DFT results

Compound	Space group	Method	Result	experimental value
mercury telluride (HgTe)	P4_2/mnm, No. 136	r2SCAN+rVV10	density 7.42 g/cm³; energy above competing phases 57 meV/atom; cohesive energy 1.73 eV/atom; states at Fermi level 0.00 per eV per atom	HgTe (F-43m): density 8.1 g/cm³, cohesive energy 295 kJ/mol (heats of formation)
Ca2CrRuO6	P21/c	r2SCAN+U	density 4.95 g/cm³; energy above competing phases -40 meV/atom	-
half-Heusler LiMgSb	-	r2SCAN+rVV10	density 3.52 g/cm³; energy above competing phases -87 meV/atom; cohesive energy 2.76 eV/atom	-
N4 P2 Pb1	Ama2, No. 40	r²SCAN	density 6.19 g/cm³; energy above competing phases -91 meV/atom; cohesive energy 4.52 eV/atom	-
MgAl2B2	P-3m1	r2SCAN+rVV10	density 2.47 g/cm³; energy above competing phases 298 meV/atom; cohesive energy 4.20 eV/atom; states at Fermi level 0.45 per eV per atom	-
In3 Na2 Te6 Zr1	R-3m, No. 166	r2SCAN+rVV10	density 5.92 g/cm³; energy above competing phases 47 meV/atom; cohesive energy 3.34 eV/atom; states at Fermi level 0.29 per eV per atom	-
FeB-type HfSi	Pnma	r²SCAN	density 10.13 g/cm³; energy above competing phases -84 meV/atom; cohesive energy 6.37 eV/atom; states at Fermi level 0.19 per eV per atom	density 10.27 g/cm³ (FeB type)
In4Sn	R-3m	r2SCAN+rVV10	density 7.38 g/cm³; cohesive energy 2.77 eV/atom; states at Fermi level 0.47 per eV per atom	-
La2 N1 Pb1	P4/nmm, No. 129	LDA	density 7.95 g/cm³; energy above competing phases 44 meV/atom; states at Fermi level 0.81 per eV per atom	-
N3 Sc1 Ti2	I4/mmm, No. 139	r²SCAN	density 5.03 g/cm³; energy above competing phases 26 meV/atom; cohesive energy 6.63 eV/atom; states at Fermi level 0.35 per eV per atom	-
CuInP4	F222	r²SCAN	density 4.28 g/cm³; energy above competing phases 86 meV/atom; cohesive energy 3.45 eV/atom	-
C15 PrFe2	Fd-3m, No. 227	r²SCAN	density 7.84 g/cm³; energy above competing phases 216 meV/atom; states at Fermi level 0.92 per eV per atom	-